Computed values

formula	symmetry	case	theory	density of states within about 0.2 eV of the Fermi level [states/eV per atom]
TaWSe3S	Pm	biaxially strained by -0.75% in the (001) plane	LDA	0.524